| formula | symmetry | experimental value | method | result |
|---|---|---|---|---|
| La8NiIr3Au4 | R-3m | - | r²SCAN | minimum La–Ir interatomic distance 2.90 Å; minimum La–Ni interatomic distance 2.92 Å; minimum La–Au interatomic distance 3.15 Å |
| La6CoNiAg2 | R-3 | - | r²SCAN | minimum La–Co interatomic distance 2.72 Å; minimum La–Ni interatomic distance 2.79 Å; minimum La–Ag interatomic distance 3.10 Å |
| BaAuSnTe3 | P21/m | - | r2SCAN+rVV10 | Bader partial charge averaged over Ba sites 1.38 e; Bader partial charge averaged over Au sites -0.26 e; Bader partial charge averaged over Sn sites 0.81 e; Bader partial charge averaged over Te sites -0.65 e |
| LaSc3Ni8 | P3m1 | - | r²SCAN | Bader partial charge averaged over La sites 1.08 e; Bader partial charge averaged over Sc sites 1.49 e; Bader partial charge averaged over Ni sites -0.69 e |
| C12H16Br2N2Na2O7S2 | C2 | - | r2SCAN+rVV10 | elastic modulus c44 10.8 GPa; elastic modulus c55 9.0 GPa; elastic modulus c66 4.9 GPa; elastic modulus c15 -1.1 GPa; elastic modulus c25 -6.0 GPa; elastic modulus c35 -8.2 GPa |
| Cs2Pb2Br5F | Amm2 | - | r2SCAN+rVV10 | energy separation ΔE to the next valence band 0.97 eV |
| SrLa2IrO6 | P21/c | - | r²SCAN | magnetic transition temperature from mean-field theory (MFT) 8.6 K; Curie–Weiss temperature -0.83 K; bandwidth of the spin-wave dispersion 5.7 meV; spin-wave velocity along the fastest direction 2.6 km/s |
| TlBi(CO3)2 | C2/c | - | r2SCAN shifted to the HSE06 gap + spin-orbit coupling | refractive index at 589 nm at 20° to the c axis 1.89; refractive index at 589 nm for light polarized along b 2.00; principal refractive index at 589 nm (44° from a) 2.07 |
| Pd8GeBi2 | C2/m | - | r²SCAN | worst-axis ρ0λ 24.0 ×10⁻¹⁶ Ω m² |
| K3Pm2DyTe6 | C2/m | - | r2SCAN+rVV10 | density-of-states mass of conduction electrons 1.3 m0; effective DOS Nc (T = 300 K) 3.8e+19 cm⁻³; E_CB2 − E_CB1 0.23 eV; mh 0.53 m0; mh* (DOS) 1.0 m0; Nv at room temperature 2.5e+19 cm⁻³ |
| La15Mg4In | P4/mmm | - | r²SCAN | worst-axis ρ0λ 17.8 ×10⁻¹⁶ Ω m² |
| Rb2TiSe3 | P-1 | - | r2SCAN+rVV10 | average QTAIM atomic volume of Rb 29.7 Å^3; average QTAIM atomic volume of Ti 11.2 Å^3; average QTAIM atomic volume of Se 44.6 Å^3 |
| SrIr2Zn2B | P4/mmm | - | r²SCAN | Sr-4d N(EF) per eV per Sr atom 0.73; Ir-5d N(EF) per eV per Ir atom 0.23; Zn-3d N(EF) per eV per Zn atom 0.009; B-2p N(EF) per eV per B atom 0.19 |
| HfMnRh4Zn2 | P4/mmm | - | r²SCAN | electronic density of states at the Fermi level N(EF) 0.46 per eV per atom |
| Ce2HfVN5 | Cmc21 | - | r²SCAN | Ce-5d N(EF) per eV per Ce atom 0.18; Ce-4f N(EF) per eV per Ce atom 1.51; Hf-5d N(EF) per eV per Hf atom 0.17; V-3d N(EF) per eV per V atom 0.59; N-2p N(EF) per eV per N atom 0.049 |
| η-W3Ni3C | - | - | r²SCAN | atomic volume 11.9 Å3/atom |
| Rh2SnAs | Pmn21 | - | r²SCAN | electron occupation of the 4s subshell per arsenic atom 1.6; occupied As 4s band center relative to the Fermi level -11.92 eV; electron occupation of the 4p subshell per arsenic atom 3.3; occupied As 4p band center relative to the Fermi level -4.42 eV |
| Mn2CrO6 | P-31m | - | r2SCAN+U | site-projected magnetic moment of Cr 2.08 μ_B; site-projected magnetic moment of O -0.12 μ_B |
| CaNi2In2 | C2/m | - | r²SCAN | absorption cross section per unit volume of a small sphere in water from 400 to 700 nm 24 μm²/μm³; absorption cross section per unit volume of a small sphere in water from 700 to 1350 nm 5.3 μm²/μm³ |
| FrK3Te2 | Pmc21 | - | r2SCAN+rVV10 | minimum K–Te interatomic distance 3.37 Å; minimum Fr–Te interatomic distance 3.84 Å |
| Ba3Au4Sb4 | Immm | - | r2SCAN+rVV10 | electron occupation of the 5p subshell per antimony atom 4.0; occupied Sb 5p band center relative to the Fermi level -2.83 eV |
| Rb2CuBr2Cl2 | Cmce | Rb2CuBr2Cl2 (phase not stated): Néel temperature 16.1 K (temperature-dependent magnetization) | r2SCAN+U+rVV10 | antiferromagnetic-to-paramagnetic transition temperature 18 K; magnetic transition temperature from mean-field theory (MFT) 41 K; Curie–Weiss temperature 41 K; bandwidth of the spin-wave dispersion 42 meV |
| Au2InGa2 | P63/mmc | - | r²SCAN | DOS at the Fermi level (SOC included) 0.32 per eV per atom |
| Sc2MoC2 | C2/c | - | r²SCAN | electronic density of states at the Fermi level N(EF) 0.48 per eV per atom |